First-principles data

With r2SCAN, we obtain for Pd₉Y₂Sb (P4/mmm) a reflectance dip wavelength of 630 nm and a reflectivity at the dip of 50 %.
With r2SCAN, we obtain for Mg3Ni2AuIn3 (P-62m) a reflectance dip wavelength of 600 nm and a reflectivity at the dip of 57 %.
With r2SCAN, we obtain for AlZnAuCu₂ (P2₁/m) a reflectance dip wavelength of 400 nm and a reflectivity at the dip of 45 %.
Calculations on Sc₄SbSe₂ (Cmcm) with r2SCAN yield a reflectance dip wavelength of 440 nm and a reflectivity at the dip of 28 %.
Calculations on zirconium(III) iodide (P6₃/mcm) with r2SCAN+rVV10 yield a reflectance dip wavelength of 730 nm and a reflectivity at the dip of 12 %.
Calculations on RuNb4S8 (P63/mmc) with r2SCAN yield a reflectance dip wavelength of 650 nm and a reflectivity at the dip of 32 %.
With r2SCAN, we obtain for AlHfIr₂ (P4/mmm) a reflectance dip wavelength of 480 nm and a reflectivity at the dip of 40 %.
Calculations on Rh₃ScB₄ (P6₃/m) with r2SCAN yield a reflectance dip wavelength of 490 nm and a reflectivity at the dip of 48 %.
With r2SCAN+rVV10, we obtain for Bi₂ZrBa (R3̄m) a reflectance dip wavelength of 600 nm and a reflectivity at the dip of 35 %.
Calculations on Y₅GeSe₄ (Immm) with r2SCAN yield a reflectance dip wavelength of 650 nm and a reflectivity at the dip of 22 %.
Calculations on RhZnGa (Pmmm) with r2SCAN yield a reflectance dip wavelength of 400 nm and a reflectivity at the dip of 27 %.
Calculations on GaCuRhSc (F4̄3m) with r2SCAN yield a reflectance dip wavelength of 480 nm and a reflectivity at the dip of 36 %.
With r2SCAN, we obtain for AgPdIrLa₂ (P4/nmm) a reflectance dip wavelength of 420 nm and a reflectivity at the dip of 47 %.
Calculations on Ag₂YCa (P4/mmm) with r2SCAN yield a reflectance dip wavelength of 600 nm and a reflectivity at the dip of 42 %.
With r2SCAN, we obtain for dititanium trisulfide (R3̄) a reflectance dip wavelength of 650 nm and a reflectivity at the dip of 28 %.
With r2SCAN, we obtain for AgHf₃ (Pm3̄n) a reflectance dip wavelength of 430 nm and a reflectivity at the dip of 55 %.
With r2SCAN, we obtain for NiTbC₂ (Amm2) a reflectance dip wavelength of 440 nm and a reflectivity at the dip of 33 %.
Calculations on ZnPd₂Ta (P4/mmm) with r2SCAN yield a reflectance dip wavelength of 390 nm and a reflectivity at the dip of 41 %.
Calculations on Ti3VC2As2 (P3m1) with r2SCAN yield a reflectance dip wavelength of 450 nm and a reflectivity at the dip of 42 %.
With r2SCAN+rVV10, we obtain for SnYLa₂N (P4/mmm) a reflectance dip wavelength of 670 nm and a reflectivity at the dip of 35 %.
With r2SCAN, we obtain for Zn₃Ba₂Ge (Fmmm) a reflectance dip wavelength of 480 nm and a reflectivity at the dip of 36 %.
Calculations on CrCaC (P4/nmm) with r2SCAN+rVV10 yield a reflectance dip wavelength of 430 nm and a reflectivity at the dip of 29 %.
With r2SCAN, we obtain for PtV₈ (I4/mmm) a reflectance dip wavelength of 520 nm and a reflectivity at the dip of 54 %.
Calculations on BiScBa (I4/mmm) with r2SCAN+rVV10 yield a reflectance dip wavelength of 740 nm and a reflectivity at the dip of 30 %.
With r2SCAN, we obtain for SnAg₉Mg₂ (P4/mmm) a reflectance dip wavelength of 470 nm and a reflectivity at the dip of 59 %.
Calculations on 1T-lithium vanadium disulfide with r2SCAN yield a reflectance dip wavelength of 740 nm and a reflectivity at the dip of 22 %.
Calculations on NiCoHfMg (F4̄3m) with r2SCAN yield a reflectance dip wavelength of 410 nm and a reflectivity at the dip of 41 %.
With r2SCAN, we obtain for Au₃PtSc₄ (Pmm2) a reflectance dip wavelength of 400 nm and a reflectivity at the dip of 37 %.
Calculations on Mg2Ni2Ge (Immm) with r2SCAN yield a reflectance dip wavelength of 400 nm and a reflectivity at the dip of 42 %.
Calculations on Sn₄PdSc (I4/mcm) with r2SCAN yield a reflectance dip wavelength of 410 nm and a reflectivity at the dip of 54 %.
Calculations on Al₂Pt₄HfSc (P6̄m2) with r2SCAN yield a reflectance dip wavelength of 520 nm and a reflectivity at the dip of 36 %.
With r2SCAN+rVV10, we obtain for AcEuS₂ (P4/mmm) a reflectance dip wavelength of 490 nm and a reflectivity at the dip of 5 %.